- bare W(110), reaction Mo(NMe2)4 → C8H23MoN4* + H* (by C-H scission; Mo(NMe2)4 = tetrakis(dimethylamido)molybdenum) at a full inhibitor layer of butanethiol (bound by BuSH → C4H9S* + ½ H2; 6.1 per nm²), less one molecule per cell,, 1.48 nm² cell, gas at 10 Pa: transition-state theory on optB88-vdW//r2SCAN+rVV10 (remark: not checked against measurements; from a constrained structure, not a true saddle; the reference layer relaxed to a lower form; with estimated vibrations) Arrhenius activation energy of the reaction from the adsorbed state (250 °C) 4.34 eV, log10 of the rate constant of the reaction from the adsorbed state in s⁻¹ (250 °C) -33.2, log10 of the reaction probability per collision (250 °C) -45.3
- clean ruthenium (0001) surface, reaction [C4H9S]* + TaCl5 → Cl* + [C4H9S]TaCl4 at a full inhibitor layer of butanethiol (bound by BuSH → C4H9S* + ½ H2; 5.7 per nm²), 1.57 nm² cell, gas at 10 Pa: transition-state theory on optB88-vdW//r2SCAN+rVV10 (remark: not checked against measurements; from a constrained structure, not a true saddle; the top may be a constrained point on the way into the layer; with estimated vibrations) Arrhenius activation energy of the reaction from the adsorbed state (400 °C) 2.31 eV, log10 of the rate constant of the reaction from the adsorbed state in s⁻¹ (400 °C) -5.4, log10 of the reaction probability per collision (400 °C) -17.2
- a-HfO2 with an OH site density of 6.7 sites/nm², reaction C2H5* + H2O → C2H6O + H* at a full inhibitor layer of iodoethane (bound by EtI → C2H5* + I*; 1.7 per nm²), 1.19 nm² cell, gas at 10 Pa: transition-state theory on HSE06-D3(BJ)//r2SCAN+rVV10 (remark: r2SCAN+rVV10 missed its lab check on layers' densities and losses; one patch of a glass that a learned potential made) Arrhenius activation energy of the reaction from the adsorbed state (250 °C) 2.08 eV, log10 of the rate constant of the reaction from the adsorbed state in s⁻¹ (250 °C) -7.5, log10 of the reverse rate constant in s⁻¹ (250 °C) -6.9, log10 of the reaction probability per collision (250 °C) -17.8
- a-SiO2 with an OH site density of 4.1 sites/nm², reaction O-H* + Ir(acac)3 → O-Ir(acac)2* + Hacac (Ir(acac)3 = tris(acetylacetonato)iridium) at a full inhibitor layer of (dimethylamino)trimethylsilane (bound by SiMe3(NMe2) + H* → SiC3H9* + C2H7N; 2.8 per nm²), less one molecule per cell,, 1.45 nm² cell, gas at 10 Pa: transition-state theory on optB88-vdW//r2SCAN+rVV10 (remark: not checked against measurements; from a constrained structure, not a true saddle; one patch of a glass that a learned potential made; the slab has a lower form; the top may be a constrained point on the way into the layer; with estimated vibrations) Arrhenius activation energy of the reaction from the adsorbed state (250 °C) 1.43 eV, log10 of the rate constant of the reaction from the adsorbed state in s⁻¹ (250 °C) -3.2, log10 of the reverse rate constant in s⁻¹ (250 °C) 10.4, log10 of the reaction probability per collision (250 °C) -12.6
- H-terminated Si(110) (one H per top-layer Si atom), reaction Ru(tmm)(CO)3 → Ru(tmm)(CO)2* + CO (Ru(tmm)(CO)3 = tricarbonyl(trimethylenemethane)ruthenium), 1.25 nm² cell, gas at 10 Pa: transition-state theory on HSE06-D3(BJ)//r2SCAN+rVV10 (remark: r2SCAN+rVV10 missed its lab check on sticking probabilities) Arrhenius activation energy of the reaction from the adsorbed state (250 °C) 1.76 eV, log10 of the rate constant of the reaction from the adsorbed state in s⁻¹ (250 °C) -3.9, log10 of the reverse rate constant in s⁻¹ (250 °C) 1.9, log10 of the reaction probability per collision (250 °C) -17.4
- bare Cu(111), reaction [C4H9S]* + Ru(chd)(CO)3 → [C4H9S]Ru(chd)(CO)2* + CO (Ru(chd)(CO)3 = tricarbonyl(1,3-cyclohexadiene)ruthenium) at a full inhibitor layer of butanethiol (bound by BuSH → C4H9S* + ½ H2; 6.1 per nm²), less one molecule per cell,, 1.48 nm² cell, gas at 10 Pa: transition-state theory on rev-vdW-DF2//r2SCAN+rVV10 (remark: not checked against measurements; from a constrained structure, not a true saddle; with estimated vibrations) Arrhenius activation energy of the reaction from the adsorbed state (250 °C) 3.35 eV, log10 of the rate constant of the reaction from the adsorbed state in s⁻¹ (250 °C) -19.8, log10 of the reaction probability per collision (250 °C) -34.1
- amorphous Si3N4 with 4.3 NH2 and 4.3 NH per nm², carrying the product of N-H* + MoO2(acac)2 → N-MoO2(acac)* + Hacac, reaction MoO2(acac)* + H2 → MoHO2* + Hacac, 2.33 nm² cell, gas at 10 Pa: transition-state theory on optB88-vdW//r2SCAN+rVV10 (remark: not checked against measurements; its edge-sharing tetrahedra may be unusually reactive; one patch of a glass that a learned potential made; the precursor's own reaction is doubtful; the reference surface relaxed to a lower form; the slab has a lower form) Arrhenius activation energy of the reaction from the adsorbed state (250 °C) 1.37 eV, log10 of the rate constant of the reaction from the adsorbed state in s⁻¹ (250 °C) -3.1, log10 of the reverse rate constant in s⁻¹ (250 °C) 10.7, log10 of the reaction probability per collision (250 °C) -15.6
- w-CoO(0001) with a bridging OH density of 5.7 × 10¹⁴ cm⁻² (Co native oxide model), reaction O-[C6H11]* + Hf(NMe2)4 → O-Hf(NMe2)3* + [C6H11]NMe2* (Hf(NMe2)4 = tetrakis(dimethylamido)hafnium) at a full inhibitor layer of 3-hexyne (bound by hexyne + H* → C6H11*; 2.8 per nm²), 1.40 nm² cell, gas at 10 Pa: transition-state theory on rev-vdW-DF2//r2SCAN+rVV10 (remark: not checked against measurements; from a constrained structure, not a true saddle; other bonds change too; this method nearly closes the oxide's gap; with estimated vibrations) Arrhenius activation energy of the reaction from the adsorbed state (250 °C) 3.90 eV, log10 of the rate constant of the reaction from the adsorbed state in s⁻¹ (250 °C) -27.7, log10 of the reaction probability per collision (250 °C) -43.1
- bare TiN(100), reaction SiH3(NSi2H6) → SiH2(NSi2H6)* + H* at a full inhibitor layer of aniline (bound by aniline → C6H6N* + ½ H2; 4.5 per nm²), 1.78 nm² cell, gas at 10 Pa: transition-state theory on optB88-vdW//r2SCAN+rVV10 (remark: not checked against measurements; its electronic state is in doubt; with estimated vibrations) Arrhenius activation energy of the reaction from the adsorbed state (250 °C) 1.83 eV, log10 of the rate constant of the reaction from the adsorbed state in s⁻¹ (250 °C) -9.1
- bare cubic TaN(100), distorted, reaction C4H10O3P* + H2O → BuPO3H2 + OH* at a full inhibitor layer of butylphosphonic acid (bound by BuPO3H2 → PC4H10O3* + ½ H2; 5.2 per nm²), 1.54 nm² cell, gas at 10 Pa: transition-state theory on rev-vdW-DF2//r2SCAN+rVV10 (remark: r2SCAN+rVV10 missed its lab check on layers' densities and losses; the ideal slab's distortion is peculiar to this cell; the reference surface relaxed to a lower form) Arrhenius activation energy of the reaction from the adsorbed state (250 °C) 0.40 eV, log10 of the rate constant of the reaction from the adsorbed state in s⁻¹ (250 °C) 5.1, log10 of the reaction probability per collision (250 °C) -18.4
- hydroxylated monoclinic ZrO2(-111), with 4.5 bridging OH per nm², carrying the product of O-H* + Ru(cymene)(chd) → O-Ru(cymene)(chd·H)*, reaction Ru(cymene)(chd·H)* + H2 → RuH(cymene)* + chd·H2, 1.33 nm² cell, gas at 10 Pa: transition-state theory on optB88-vdW//r2SCAN+rVV10 (remark: not checked against measurements; a lower path may exist) Arrhenius activation energy of the reaction from the adsorbed state (250 °C) 0.74 eV, log10 of the rate constant of the reaction from the adsorbed state in s⁻¹ (250 °C) 5.5, log10 of the reverse rate constant in s⁻¹ (250 °C) 12.2, log10 of the reaction probability per collision (250 °C) -12.5
- amorphous WO3 with an OH density of 4.1 nm⁻², as a model of native W oxide, reaction C6H11O* + H2O → C6H12O + OH* at a full inhibitor layer of 3-hexyne (bound by hexyne + H* → C6H11*; 2.7 per nm²), 1.46 nm² cell, gas at 10 Pa: transition-state theory on optB88-vdW//r2SCAN+rVV10 (remark: r2SCAN+rVV10 missed its lab check on layers' densities and losses; one patch of a glass that a learned potential made) Arrhenius activation energy of the reaction from the adsorbed state (250 °C) 1.47 eV, log10 of the rate constant of the reaction from the adsorbed state in s⁻¹ (250 °C) -3.1, log10 of the reverse rate constant in s⁻¹ (250 °C) 2.4, log10 of the reaction probability per collision (250 °C) -15.1